AlIn3Sb4 strained by +1.4% was studied in DFT-PBEsol, where its energy of formation from the binary constituents equals 4.7 meV per atom.
The (001) surface of ZrSiTe [I4/mmm] was studied in DFT-r2SCAN, where its surface energy σ equals 0.02 J/m^2.
Within DFT-r2SCAN, CsMgCl3 [P63/mmc] is found to have an optical dielectric constant calculated with r2SCAN of 2.68.
the (001) surface of Sn-containing Si at −1% strain and a relative Cl chemical potential of −0.27 eV was studied in our DFT code (LDA), where its excess surface free energy per unit area equals 0.599 J/m^2, its clearing chemical potential equals -1.01 eV, its distance to the nearest phase transition equals 0.74 eV and its energy change upon segregation ΔE_seg equals -0.0881 eV.
Within DFT-r2SCAN, orthorhombic Ca2 Se3 Sn1 [Imm2] is found to have a computed band-gap energy of 1.55 eV.
trigonal Ge3 O14 Pb3 Si2 Zn1 [P321] was studied in DFT-r2SCAN, where its ΔH_f equals -1.98 eV atom⁻¹.
The (110) surface of Ca3Pb [Pm-3m] (another cut) was studied in DFT-PBE, where its surface energy σ equals 0.78 J/m^2.
AcIrGaSn2 [I4mm] was studied in DFT-r2SCAN, where its net magnetization equals 0.00 μ_B/atom.
Within DFT-PBE, H at an interstitial site (H_i) in trigonal La2 Ni3 [P-3m1] is found to have a binding energy E_b of one inserted H atom of 0.81 eV, a relaxation volume Ω_rel of an interstitial hydrogen atom of 0.2 Å^3 and a H-induced change in net cell magnetic moment (one atom added) of 0.00 μ_B.
Within DFT-r2SCAN, a tetragonal Ir1 La1 Si1 Sn1 Zn1(112) slab [P4/nmm] is found to have a work function of 3.95 eV.
Within DFT-r2SCAN, orthorhombic Cl1 Rb1 Sn1 Te1 [Pmn21] is found to have a V/N of 35.4 Å³ per atom.
GeO2–SnO2 alloy (40% SnO2) doped with Al to 10^18.3 cm⁻³ and grown at 700 °C, anion share 0.9 and a hydrogen partial pressure of 10^−0.5 bar was studied in VASP (PBEsol with hybrid band edges) (remark: hydrogen from H2 or its compound with the anion, whichever gives it the lower chemical potential), where its acceptor level above the valence band maximum equals 0.597 eV.
Within r2SCAN+rVV10, Cu2O [Pn-3m] is found to have a calculated density of 6.28 g/cm3, a decomposition energy (negative if stable) of 39 meV per atom and a cohesive energy of 4.19 eV atom⁻¹. Experiment gives it a density of 6 g/cm³ (cubic) and a cohesive energy of 3.7721 eV per atom (0 K).
wolframite-type MgWO4 [P2/c] was studied in DFT-r2SCAN, where its hole effective mass in the heaviest direction equals 4.85 m_0, its energy separation between the highest and second-highest valence bands at the VBM k-point equals 0.21 eV, its minimum energy separation to the next conduction band for states near the CBM equals 0.31 eV and its minimum splitting between the top two valence bands near the VBM equals 0.00 eV.
melilite-type Ca2MgGe2O7 was studied in r2SCAN+U, scaled to measurement, where its r²SCAN+U emission energy E_em of Mn²⁺ equals 2.43 eV.
Within DFT-r2SCAN, thortveitite-type Zn2P2O7 is found to have an E_ST(h⁺) of 0.65 eV and a hole polaron level depth (ε_pol − E_VBM) of 2.41 eV.